Computed values

Formula  Symmetry  System  Functional  Result
monoclinic Fe9CoPt2  C2/m, No. 12  +4.5% isotropic strain within the (001) plane  EAM (force field)  energy difference ΔE with respect to the unstrained lattice 46.82 meV/atom; average in-plane stress (tensile positive) 12.81 GPa
tetragonal VAs2  I4/mmm, No. 139  -  r2SCAN+D3(BJ)  electronic DOS in a window of about ±0.2 eV centered on the Fermi energy 0.596 states/eV per atom; ⟨vF⟩ 5.435 10⁵ m/s